Within r²SCAN ΔSCF on r²SCAN+rVV10 geometries, a B atom (in BCl2; bonded to 2 Cl, and to O of the surface) of reacted BCl3 (split into BCl2 (on O and Zn) and Cl (on Ga)) on pristine surface of amorphous InGaZnO<sub>4</sub> (coverage 0.86 per nm²) (remark: not checked against measurements; one small patch, and a learned potential made the glass; other products may be lower) is found to have a core-level B 1s binding-energy shift (relative to B bonded to 3 Cl in gaseous BCl3) of -1.05 eV, an initial-state part of the B 1s shift (relative to B bonded to 3 Cl in gaseous BCl3) of -0.21 eV and a final-state (screening) part of the B 1s shift (relative to B bonded to 3 Cl in gaseous BCl3) of -0.84 eV.

Within PBEsol on HSE06 geometries, the Mn<sub>Hf</sub> defect in monoclinic hafnium(IV) oxide (charge -2, spin 5/2, about C1 symmetry, nucleus: O with 2 Hf at 1.98 to 1.99 Å and 1 Mn at 2.24 Å, 2.24 Å from the atom with the most spin) is found to have an isotropic ¹⁷O hyperfine coupling a of -7.12 MHz, an axial ¹⁷O hyperfine coupling b (A∥ = a + 2b) of -1.49 MHz and a net spin on the atom (in its Voronoi cell) of 0.056 electrons.

The 30° Shockley partial dislocation on the basal plane in SiC (carborundum) (space group P6<sub>3</sub>mc) (4H polytype, Burgers vector 1/3⟨1-100⟩, line along ⟨11-20⟩, glide plane (0001), core structure: shuffle set, without the glide set's core column, dipole array with cores 17 Å apart) was studied in dielectric-dependent r²SCAN hybrid on r²SCAN geometries (remark: not checked against measurements; the cell has little or no gap, so it may not be converged), where its line energy (core, elastic and stacking fault parts, mean of the C and Si cores) equals 1.956 eV/Å.

Within r2SCAN meta-GGA, Mn on Ti's site at the stacking fault on (001) in TiSi2 (space group Fddd) (with a shift of 1/4[110], axes b < a < c) is found to have a magnetic moment of Mn (on the site nearest the fault plane) of 2.42 μB and a magnetic moment of Mn (far from the fault) of 2.40 μB.